Calculated properties

crystal & case & theory & remark & result \\
\hline
wurtzite gallium mononitride & Mn$_\text{Ga}$ center, charge +1, spin 3/2, about Cs symmetry, nucleus: Ga with 4 N at 1.93 to 2.02 Å, 3.18 Å from the atom with the most spin & DD-PBE0 on HSE06 geometries & - & ⁶⁹Ga quadrupolar coupling constant C$_Q$ 22.3 MHz; atomic spin population (Voronoi partitioning) 0.006 electrons \\
beta-gallium sesquioxide & Se$_\text{O}$ center, charge +3, spin 1/2, on the O site with 3 Ga at a mean 1.91 Å, about C1 symmetry, nucleus: Ga with 4 O at 1.81 to 1.89 Å, 3.1 Å from the atom with the most spin & r²SCAN on HSE06 geometries & this charge is never the stable one; the sign means little, as η is near 1 & ⁶⁹Ga quadrupolar coupling constant C$_Q$ 14.1 MHz \\